Compound	Symmetry	Method	Result
Nb₂MoO₈	Cmm2	DFT-PBEsol	volume 13.9 Å3/atom
ZnSnCl₆	R-3	DFT-PBEsol	VRH shear modulus G 18.22 GPa; isotropic Young's modulus in the Voigt–Reuss–Hill (VRH) scheme 45.31 GPa; C11 46.08 GPa; C12 11.70 GPa; C13 22.53 GPa